First-principles data

formula & case & method & remark & energy of the heaped or upright form less the flat-lying form [eV] \\
\hline
cluster of 6 Sn atoms on a MoS$_2$ monolayer & before reaction with the surface & DFT (PBEsol) & the same calculation in r2SCAN+rVV10 missed its lab check & -1.40 \\
a 6-atom Cu cluster on W(110), with half a layer of O in threefold hollows (2×1) & unreacted with the surface & r2SCAN+rVV10 & this method missed its lab check; a larger cell may hold a lower, longer shape; rests on an intact structure that is metastable against reacting with the surface & 0.01 \\
Co_4 adsorbed on the (2×2) O(hcp)/Ru(0001) surface at 0.25 ML O coverage & before reaction with the surface & RPBE & the same calculation in r2SCAN+rVV10 missed its lab check; a larger cell may hold a lower, longer shape; rests on an intact structure that is metastable against reacting with the surface & 0.36 \\
cluster of 6 Mn atoms on a WS$_2$ monolayer & before reaction with the surface & r2SCAN+rVV10 & this method missed its lab check; the flat form isn't level & -0.93 \\
Au_5 on clean MgO(100) & before reaction with the surface & rev-vdW-DF2 & the same calculation in r2SCAN+rVV10 missed its lab check; the program warned about an electronic state; the flat form isn't level & -0.23 \\
a 3-atom Bi cluster on monolayer h-BN & unreacted with the surface & rev-vdW-DF2 & the same calculation in r2SCAN+rVV10 missed its lab check & 0.13 \\
a 5-atom Pd cluster on bare β-Mo2N(001) & unreacted with the surface & DFT (PBEsol) & the same calculation in r2SCAN+rVV10 missed its lab check & 2.00 \\
adsorbed indium cluster of 4 atoms on clean monoclinic HfO$_2$(-111) & before reaction with the surface & DFT (PBEsol) & the same calculation in r2SCAN+rVV10 missed its lab check & 0.20 \\
6-atom Ru cluster on the Ir(111) surface & before reaction with the surface & DFT (PBEsol) & the same calculation in r2SCAN+rVV10 missed its lab check; its magnetic state differs between methods & 1.21 \\
a 5-atom Sn cluster on graphene & unreacted with the surface & DFT (PBEsol) & the same calculation in r2SCAN+rVV10 missed its lab check & -1.08 \\
Ni_5 cluster on the clean distorted cubic TaN(100) surface & before reaction with the surface & RPBE & the same calculation in r2SCAN+rVV10 missed its lab check; a soft, vacancy-free slab, unlike the real crystal; the flat form isn't level & -0.06 \\
Mo_3 cluster on α-cristobalite SiO$_2$(101) with 4.9 single silanols per nm² & before reaction with the surface & r2SCAN+rVV10 & this method missed its lab check; rests on an intact structure that is metastable against reacting with the surface; the flat form isn't level & 0.13 \\